In$_5$GaP$_4$Sb$_2$ (C222, No. 21), -0.5% uniaxial strain parallel to [010]; HSE; cell length a: 6.047 Å; length of lattice vector b: 18.04 Å; length of lattice vector c: 6.047 Å; ρ: 5.092 g cm⁻³; mean distance to the closest neighbouring atom: 2.547 Å; minimum first-shell coordination distance d$_{min}$ of In: 2.573 Å